Simulation summary

Within PET-OMAD-S (machine-learned potential), AlB$_{3}$P$_{2}$As$_{2}$ (space group R3m) is found to have a G$_{H}$ of 79.10 GPa, an isotropic Young's modulus in the Voigt–Reuss–Hill (VRH) scheme of 193.8 GPa, a C$_{11}$ of 223.8 GPa, a C$_{12}$ of 58.78 GPa, a C$_{13}$ of 52.68 GPa and a C$_{33}$ of 287.3 GPa.